Compound, System, Theory, Remark, Result
"one C atom on free-standing monolayer 1H-WSe2 with two Se vacancies, one in each face and as close as they can be", at the transition state for passing through, r2SCAN+rVV10, bonds of the sheet break open, "wavenumber of the guest's highest vibration in the harmonic approximation (sheet immobilised) 802 1/cm; 2nd highest guest harmonic frequency in the rigid-sheet approximation 798 1/cm; harmonic wave number of the guest with the sheet clamped, 3rd highest mode, imaginary as negative -262 1/cm"
"one Se atom on free-standing monolayer 1H-WSe2 with two Se vacancies, one in each face and as close as they can be", TS geometry for crossing the membrane, r2SCAN+rVV10, bonds of the sheet break open; changing places with one of the sheet's atoms may be far easier, wavenumber of the guest's highest vibration in the harmonic approximation (sheet immobilised) 294 1/cm; 2nd highest guest harmonic frequency in the rigid-sheet approximation 293 1/cm